First-principles data

Compound	Space group	Case	Method	Remark	Result
isolated neutral Sc–Ti atom pair	-	state: lowest found, energy reference: free atoms	scalar-relativistic PBE0	not checked against measurements	interaction potential at an internuclear distance of 0.2 Å 8850.5 eV; interaction potential at an internuclear distance of 0.25 Å 5565.0 eV; interaction potential at an internuclear distance of 0.3 Å 3647.8 eV; interaction potential at an internuclear distance of 0.35 Å 2469.0 eV; interaction potential at an internuclear distance of 0.4 Å 1719.4 eV; interaction potential at an internuclear distance of 0.45 Å 1237.6 eV
MgAg2Zn	Fm-3m	r2SCAN structure	r2SCAN + SOC + Boltzmann transport with a constant relaxation time	the same calculation in r2SCAN missed its lab check on Hall coefficients for a constant mean free path	ordinary Hall coefficient R0 in the weak-field limit at 295 K (negative for electron-like carriers) 0.190 ×10⁻¹⁰ m³/C
a-InGaZnO4 (cooling rate 270 K/ps)	-	nearest metal to an H on metal at interstitial H (charge -1)	r2SCAN ΔSCF	not checked against measurements; a learned potential made the glass; some sites include a lasting rearrangement of the glass; most sites probably have a lower form	intersite spread in the chemical shift of the Ga 2p photoelectron binding energy (1σ, restricted to the 12 sites where that atom is Ga) 0.22 eV; intersite spread in the chemical shift of the In 3d photoelectron binding energy (1σ, restricted to the 6 sites where that atom is In) 0.31 eV
splitting of a free InCl2Br molecule into neutral InClBr and Cl fragments	-	-	r2SCAN-D4//ωB97X-D3(BJ)	not checked against measurements	D_0 3.59 eV
non-crystalline Ga2O3	-	Ga atom (bonded to 4 O; 3.60 Å from the defect) at interstitial H (charge -1; as H on metal; nearest metals Ga at 1.5 Å, Ga at 3.0 Å, Ga at 3.1 Å, Ga at 3.1 Å and Ga at 3.2 Å)	r2SCAN	such values missed their lab check; a learned potential made the glass; usually not the lowest form at this charge	quadrupole interaction constant C_Q of the ⁷¹Ga nucleus -24.1 MHz; quadrupolar asymmetry 0.59
CH2OH* → HCHO* + H* on Al/Ir-terminated IrAl(110)	-	-	harmonic transition-state theory on RPBE//rev-vdW-DF2	-	lg(k_fwd/s⁻¹) at 200 °C 8.7; lg(k_fwd/s⁻¹) at 300 °C 9.4; lg(k_fwd/s⁻¹) at 400 °C 9.9; common logarithm of the rate constant of the back reaction in s⁻¹ per site, at 300 °C and unit coverages 6.6
adlayer of CoCp on Co/Si-terminated CoSi(100)	-	1.17 nm² of surface per periodic cell	RPBE//rev-vdW-DF2	not checked against measurements	mean formation energy per adsorbate at 0.9 per nm², against Co(s), CH4(g) and H2(g) 5.66 eV; mean formation energy per adsorbate at 1.7 per nm², against Co(s), CH4(g) and H2(g) 5.73 eV; mean formation energy per adsorbate at 2.6 per nm², against Co(s), CH4(g) and H2(g) 6.03 eV; mean formation energy per adsorbate at 4.3 per nm², against Co(s), CH4(g) and H2(g) 7.09 eV
bare (111)-oriented aluminum surface	-	O atom (in C8H10O2Ru; bonded to C; one of 2 alike) of the adsorbed product of the step Ru(dmbd)(CO)3 → Ru(dmbd)(CO)2* + CO* (dmbd = 2,3-dimethylbutadiene), surface coverage 0.91 nm⁻²	r2SCAN ΔSCF on r2SCAN+rVV10 geometries	its lab check passed, but had no case like this; the product may have lower forms	O 1s core-level binding energy (CLBE, Fermi-level reference, aligned to one measured peak) 532.86 eV